Computed values

compound, space group, case, method, remark, result
BCl3 adsorbed on bare RuAl(110), -, "coverage 1.00 per nm², intact", rev-vdW-DF2, "the same calculation in r2SCAN+rVV10 missed its lab check; at best metastable, as a reacted form is lower in r2SCAN+rVV10", adsorption energy (negative if bound) -0.71 eV
gas-phase reaction SnF4(thf) → SnF4 + THF, -, thf: tetrahydrofuran, a collision-limit estimate on r2SCAN-D4//PBE0-D3(BJ), not checked against measurements, log10 of an upper bound on the high-pressure rate constant in s⁻¹ (200 °C) 6.5; log10 of an upper bound on the high-pressure rate constant in s⁻¹ (300 °C) 8.4; log10 of an upper bound on the high-pressure rate constant in s⁻¹ (400 °C) 9.8
the aqueous cleavage of the B-O bond of B(OH)2-OPO(OH)2 (a cluster model of borophosphosilicate glass) by HF2⁻, -, "3 further explicit waters, etchant at 1 mol/L, associative path", LC-ωPBE-D3(BJ)/SMD//B3LYP-D4, this method missed its lab check, "Gibbs energy of the reactant complex relative to the separated reactants (25 °C) -27.4 kJ/mol; Gibbs energy of the first transition state relative to the separated reactants (B-F forms and H transfer, 25 °C) 7.4 kJ/mol; Gibbs energy of the intermediate relative to the separated reactants (adduct, 25 °C) -28.0 kJ/mol; Gibbs energy of the second transition state relative to the separated reactants (B-O breaks, 25 °C) -6.4 kJ/mol; Gibbs energy of the product complex relative to the separated reactants (25 °C) -32.6 kJ/mol"
TiN(111) + 1 ML O (next-layer N sites) + 1/3 ML H (on O), -, "bis(cyclopentadienyl)dimethylhafnium adsorbed, in-plane cell area 0.93 nm²", r2SCAN+rVV10, not checked against measurements, molecular adsorption energy (negative if bound) -1.02 eV
In-Ga-O in the amorphous phase (In:Ga at. ratio 1:1), -, "O atom (neighbours Ga at 1.86 Å (which has 3 O), In at 2.21 Å (6 O), In at 2.21 Å (6 O), In at 2.40 Å (6 O); 3.1 Å from the defect) at an O vacancy (charge +1; the missing O was bonded to 1 In and 2 Ga; nearest metals Ga at 1.7 Å, In at 1.9 Å, Ga at 2.5 Å, Ga at 3.3 Å and In at 3.4 Å)", HSE06 on r2SCAN geometries, not checked against measurements; a learned potential made the glass; this form is never the stable one in HSE06, isotropic ¹⁷O hyperfine coupling -24.5 MHz; principal ¹⁷O hyperfine value (smallest in size) -17.6 MHz; principal ¹⁷O hyperfine value (middle in size) -17.8 MHz; principal ¹⁷O hyperfine value (largest in size) -38.1 MHz
step from cyclo[C(C(C)(CH3))CHCHC(CH3)CHCH]* and O* (initial state) to cyclo[C(C(C)(CH3))CHCHC(CH2)CHCH]* and OH* (final state) on the Ru(0001) facet, -, -, optB88-vdW//rev-vdW-DF2, the same calculation in rev-vdW-DF2 missed its lab check, activation barrier from the separately adsorbed reactants 1.67 eV
amorphous In2O3, -, "O atom (bonded to 3 In; 3.32 Å from the defect) at an O vacancy holding one H (charge +1; as H on metal; the missing O was bonded to 3 In; nearest metals In at 1.6 Å, In at 2.2 Å, In at 2.4 Å, In at 3.1 Å and In at 3.8 Å)", DFT (r2SCAN), "not checked against measurements; a learned potential made the glass; includes a lasting rearrangement of the glass; without the cell's charged background, about 0.2 eV higher per unit of positive charge; with the core hole its sign may differ", initial-state O 1s binding-energy shift (relative to its element's mean in the defect-free film) 0.13 eV; initial-state O 1s binding-energy shift (relative to the same atom without the defect) 0.18 eV
B2 PdCa, -, -, RPBE + Boltzmann transport with electron-phonon scattering, the same calculation in r2SCAN missed its lab check on Hall coefficients for a constant mean free path, ordinary weak-field Hall coefficient at 295 K (negative if electron-like) -3.56 ×10⁻¹⁰ m³/C; phonon-limited Hall mobility at 295 K 45 cm²/(V s)
one Fe atom on free-standing 1L 1H-MoS2 with a 21.8°-misoriented 5-7 tilt boundary with Mo-Mo bonds, -, "as adsorbed, periodic sheet model with 120 atoms", r2SCAN+rVV10, "the cell has a second, opposite boundary", highest filled level relative to the vacuum (on the atom's side) -5.44 eV; lowest empty level relative to the vacuum (on the atom's side) -5.25 eV
the reaction Mo(NH)I2* → MoNI2* + H* on Mo/N-terminated β-Mo2N(001), -, -, optB88-vdW//rev-vdW-DF2, the same calculation in rev-vdW-DF2 missed its lab check; the program warned about an electronic state, activation barrier from the adsorbed reactant 1.33 eV
alpha-Al2O3, R-3c, "Br dopant on an O site (BrO), μ_tot(q = +3) = 2 μB, μ_tot(q = +2) = 1 μB", hybrid DFT (HSE06), one charge is never the lowest (negative U); the spin is unsure, mass-weighted displacement ΔQ between the charge states (+3/+2) 2.03 amu^½ Å; largest displacement of an atom between the charge states (+3/+2) 0.18 Å
amorphous WO3 with 4.1 × 10¹⁴ OH/cm² (model of W native oxide), -, "MoF6 adsorbed, supercell area 1.46 nm², p_gas = 10 Pa", transition-state theory on r2SCAN+rVV10, not checked against measurements; one patch of a glass that a learned potential made, "log10 of the equilibrium fractional coverage by the intact molecule, ignoring reactions (250 °C) -7.1"
a-Si3N4 with an areal density of 4.3 per nm² for NH2 and 4.3 per nm² for NH, -, "MoCl5 adsorbed on a full inhibitor layer of butylamine (bound by BuNH2 → C4H11N*; 1.7 per nm²), less one molecule per cell,, in-plane cell area 1.16 nm²", transition-state theory on rev-vdW-DF2//r2SCAN+rVV10, not checked against measurements; a better pose may have been missed; one patch of a glass that a learned potential made; the slab has a lower form; with estimated vibrations, Arrhenius activation energy of molecular desorption (400 °C) 1.70 eV; log10 of the rate constant of molecular desorption in s⁻¹ (250 °C) 2.7; log10 of the rate constant of molecular desorption in s⁻¹ (400 °C) 6.4; log10 of the rate constant of molecular desorption in s⁻¹ (550 °C) 8.7
(101) face of alpha-cristobalite SiO2 carrying 4.9 hydroxyls per square nanometre as single silanols, -, "O atom (in Cl3H2HfO3Zr; bonded to H and Zr; accepting an H bond from O) of the adsorbed product of the step Zr-O-H* + HfCl4 → Zr-O-HfCl3* + HCl (earlier: ZrCl4 binds at O-H and loses Cl as HCl, then H2O replaces the grafted group's Cl with OH, releasing HCl (three times)), adsorbed at a surface density of 0.61 × 10¹⁴ per cm²", r2SCAN ΔSCF on r2SCAN+rVV10 geometries, "its lab check passed, but had no case like this; the product may have lower forms", "core-level O 1s binding energy (from the vacuum level of the adsorbate-free surface, calibrated to one measured line) 538.09 eV; core-level O 1s binding-energy shift (relative to the substrate's own line) 0.12 eV; initial-state part of the O 1s shift (relative to the substrate's own line) 0.30 eV; final-state (screening) part of the O 1s shift (relative to the substrate's own line) -0.18 eV"
the gas-phase reaction GeCl3(OMe) → GeHCl3 + HCHO, -, -, transition-state theory on ωB97M-V//PBE0-D3(BJ), not checked against measurements, log10 of the high-pressure rate constant in s⁻¹ (200 °C) -20.0; log10 of the high-pressure rate constant in s⁻¹ (300 °C) -14.2; log10 of the high-pressure rate constant in s⁻¹ (400 °C) -10.2
hydrogen-terminated germanium (100)-(2×1) with one hydrogen atom at each end of every dimer, -, "band of the symmetric C-H stretch of CH3 bonded to N (mixed with the C-H stretch of CH2 bonded to C and N; the higher in wavenumber of 2 such; one mode per cell) at the reacting site after the step Ge-H* + Hf(NEtMe)4 → Ge-Hf(NEtMe)3* + HNEtMe, 1.3 nm² per periodic cell", rev-vdW-DF2, the product may have lower forms, mean length of the stretching bonds 1.108 Å
otherwise clean Si(001)-2×1 with one Ge atom substituted at the nearest equivalent top-layer site that is not bonded to the site, -, "reaction PH2* → PH* + H* (decomposition of an adsorbed fragment; the group's H moves to a surface Si atom that is two bonds from its site, and its P atom bonds to a surface Ge atom that is two bonds from its site) at the two atoms of one dimer (Si-PH2 and Si-H), in-plane supercell area 2.36 nm²", r2SCAN+rVV10, a bare dimer is flat rather than buckled in some state; its electronic state is in doubt, zero-point correction to the reaction energy 0.00 eV
amorphous In-Ga-Zn oxide (In:Ga:Zn = 4:1:1), -, "In atom (neighbours O at 2.03, 2.08, 2.08 and 2.08 Å; nearest metal Zn at 3.02 Å; 2.51 Å from the defect) at an O vacancy holding one H (charge 0; as H on metal; the missing O was bonded to 3 In and 1 Ga; nearest metals In at 1.8 Å, In at 1.9 Å, In at 2.5 Å, In at 3.3 Å and In at 3.4 Å)", LAK on r2SCAN geometries, not checked against measurements; a learned potential made the glass; it may ionize in a larger cell; the isotropic part lacks core polarization; this form is never the stable one in HSE06, isotropic ¹¹⁵In hyperfine coupling 27.4 MHz; principal ¹¹⁵In hyperfine value (smallest in size) 25.2 MHz; principal ¹¹⁵In hyperfine value (middle in size) 27.3 MHz; principal ¹¹⁵In hyperfine value (largest in size) 29.6 MHz
bare (111)-oriented Cu2O surface, -, "ordered monolayer of the sulfonic acid C8H18O3S (R-SO3H → RSO3* + H*, R = octyl, H* on a surface anion)", rev-vdW-DF2, "this kind of calculation missed its lab check; a non-stoichiometric surface may be more stable; at one density or more, not every molecule is bonded to the surface; at one density or more, protons moved, so the layer isn't quite the equation's product; at one density or more, includes a rearrangement of the surface", packing density with the lowest energy per molecule (out of 3.23 and 4.84) 3.23 molecules/nm²
monoclinic HfO2(-111) hydroxylated to 2.3 bridged and 2.3 terminal OH groups/nm², -, "C atom (bonded to H and 2 C; one of 2 alike) of intact adsorbed pyrrole, adsorbed at a surface density of 0.76 × 10¹⁴ per cm²", PBEsol ΔSCF on r2SCAN+rVV10 geometries, not checked against measurements, core-level C 1s binding-energy shift (relative to C bonded to H and 2 C in gaseous pyrrole) -0.58 eV
clean Si(001)-(2×1) surface, -, "band of the Si-H stretch of SiH3 bonded to C (the higher in wavenumber of 2 such; one mode per cell) at the reacting site after the step SiH4(g) → SiH3* + H* (at the two atoms of one dimer (bare Si and bare C)), 2.4 nm² per periodic cell", DFT (PBEsol), the product may have lower forms, mean length of the stretching bonds 1.499 Å
unsaturated Ga bond with As_2O back-bonds near the interface of Al2O3 on cation-terminated In0.5Ga0.5As(001), -, "0.5 Å into the In0.5Ga0.5As from interface 1, the upper cation-terminated (001) face of In0.5Ga0.5As against Al2O3, total charge 0, reaction: Ga-H → bare Ga + H in a nearby bond", HISS + transition-state theory with a kT/h prefactor, one path at one site in one model; the bonds that change differ from those named; the products have a lower arrangement; not checked against measurements, log10 of the zero-point-corrected reverse rate per second (at 125 °C) 7.1; log10 of the zero-point-corrected reverse rate per second (at 400 °C) 9.7
water-induced Si–H scission in the Si model cluster SiH(SiH3)2-H under aqueous conditions, -, "+3 explicit H2O, pure H2O, associative", B3LYP-D4/C-PCM, this method missed its lab check, Gibbs energy rise at 25 °C (between the two points that set ωB97M-V's barrier) 143.6 kJ/mol
wurtzite CdSe, P63mc, P on Cd's site, hybrid DFT (HSE06), "spin-orbit coupling matters here, and is left out", transition level above valence band (+3/+1) 0.38 eV; transition level below conduction band (+3/+1) 1.20 eV